Sc replacing Ge in cristobalite-like GeSe₂ [No. 122] was studied in HSE06 (remark: less sure for a partly filled d or f shell; the host's gap may be too narrow; not checked against measurements), where its (-/+) transition level above the valence band equals 0.53 eV and its (-/+) transition level below the conduction band equals 1.92 eV.
Sn replacing P in cubic GaP (total magnetization (μB): 2 for q = +1, 1 for q = 0) was studied in HSE06 (remark: the spin is unsure), where its (0/+) donor level above the valence band equals 0.23 eV and its (0/+) donor level below the conduction band equals 2.02 eV. As measured, GaP (F-43m) has a defect level below the conduction band of 69 meV (for Sn, donor) and a defect level below the conduction band of 65.5 meV (for Sn, donor).
Within HISS, Ga on Al's site next to a vacancy of N in wurtzite AlN [P63mc] (net spin 0 μB at charge +3 and 1 μB at charge +2) (remark: this method missed its lab check) is found to have a (2+/3+) triple donor level above the valence band of 1.33 eV and a (2+/3+) triple donor level below the conduction band of 5.29 eV.
Within HSE06, a Si–Ti defect pair (Si(Hf)–Ti(Hf)) in baddeleyite-type HfO₂ (ground-state structure at each charge state q) (remark: the spin is unsure; not checked against measurements) is found to have a (2-/-) double acceptor level above the valence band of 4.89 eV, a pressure derivative of the (-1/-2) level position above the valence-band maximum of 20 meV/GPa and a pressure derivative of the (-1/-2) level depth below the conduction-band minimum of -20 meV/GPa.
An Al–Si defect pair (Al(Si)–Si(N)) in β-Si₃N₄ (ground-state structure at each charge state q) was studied in HSE06 (remark: the pair may not be bound; its two charges lie on unlike sites or axes; not checked against measurements), where its (2-/0) transition level above the valence band equals 3.70 eV, its pressure derivative of the (0/-2) level position above the valence-band maximum equals -13 meV/GPa and its pressure derivative of the (0/-2) level depth below the conduction-band minimum equals 27 meV/GPa.
A N–N defect pair (Nᵢ–Nᵢ) in 4H-SiC [No. 186] (ground-state structure at each charge state q) was studied in r2SCAN (remark: not checked against measurements), where its (2-/0) transition level above the valence band equals 2.29 eV, its pressure derivative of the (0/-2) level position above the valence-band maximum equals 2 meV/GPa and its pressure derivative of the (0/-2) level depth below the conduction-band minimum equals 0 meV/GPa.
Within HSE06 + a hydrogenic model with r²SCAN's band mass, Te replacing As in AlIn₃As₄ [No. 215] (alloy with an ordered atomic arrangement) (remark: spin-orbit coupling matters here, and is left out; this method missed its lab check) is found to have a (0/+) donor level above the valence band of 1.04 eV and a (0/+) donor level below the conduction band of 0.00 eV.
Within HSE06, a F–Zn defect pair (F(O)–Zn(Sn)) in tetragonal rutile SnO₂ (ground-state structure at each charge state q) (remark: not checked against measurements) is found to have a (-/0) acceptor level above the valence band of 0.96 eV, a pressure derivative of the (0/-1) level position above the valence-band maximum of -3 meV/GPa and a pressure derivative of the (0/-1) level depth below the conduction-band minimum of 58 meV/GPa.
Within r²SCAN+rVV10 with HSE06 band edges + a polaron self-interaction correction, Li on Mg's site in Mg3CdTe4 [P-43m] (an ordered alloy) (remark: spin-orbit coupling matters here, and is left out; a charge may not be stable; the host's gap may be too narrow; this method missed its lab check) is found to have a (-/0) acceptor level above the valence band of 0.58 eV and a (-/0) acceptor level below the conduction band of 2.18 eV.
A substitutional Tc impurity in diamond cubic Si [No. 227] (total magnetization (μB): 2 for q = +1, 1 for q = 0) was studied in DD-r²SCAN, where its (0/+) donor level above the valence band equals 0.05 eV and its (0/+) donor level below the conduction band equals 1.10 eV. In the lab, Si (Fd-3m) shows a defect level below the conduction band of 0.35 eV (for Tc, donor).
Er replacing Y in Al₃YN₄ [No. 8] (alloy with an ordered atomic arrangement) was studied in DD-RSH-CAM (remark: 4f levels left out), where its (0/+) donor level above the valence band equals 1.13 eV and its (0/+) donor level below the conduction band equals 3.13 eV.
Interstitial B in Al₃GaP₄ [No. 215] (alloy with an ordered atomic arrangement) was studied in HSE06 (remark: a lower state may be missing; this method missed its lab check), where its (+/3+) transition level above the valence band equals 0.41 eV and its (+/3+) transition level below the conduction band equals 1.90 eV.
Within G0W0 from r²SCAN + r²SCAN+rVV10 relaxation energies, interstitial Si in As₂Se₃ [No. 12] (remark: a lower state may be missing; not converged with the cell's size; not checked against measurements) is found to have a (0/2+) transition level above the valence band of 0.71 eV.
Within r²SCAN with HSE06 band edges, Au replacing Ge in alpha-quartz GeO₂ [No. 152] (remark: spin-orbit coupling matters here, and is left out; less sure for a partly filled d or f shell; the host's gap may be too narrow) is found to have a (-/0) acceptor level above the valence band of 2.60 eV and a (-/0) acceptor level below the conduction band of 2.89 eV.
Within r²SCAN with HSE06 band edges, Bi replacing Si in HfSiO₄ [No. 141] (remark: spin-orbit coupling matters here, and is left out; may be too deep; a charge may not be stable; the host's gap may be too narrow; this method missed its lab check) is found to have a (2-/-) double acceptor level above the valence band of 6.33 eV, a (2-/-) double acceptor level below the conduction band of 0.92 eV, a (3-/2-) triple acceptor level above the valence band of 6.34 eV and a (3-/2-) triple acceptor level below the conduction band of 0.91 eV.
Interstitial Au in stibnite Sb2S3 [Pnma] was studied in r²SCAN+rVV10 with HSE06 band edges (remark: a lower state may be missing; spin-orbit coupling matters here, and is left out; less sure for a partly filled d or f shell; a charge may not be stable), where its (+/3+) transition level above the valence band equals 0.22 eV and its (+/3+) transition level below the conduction band equals 1.61 eV.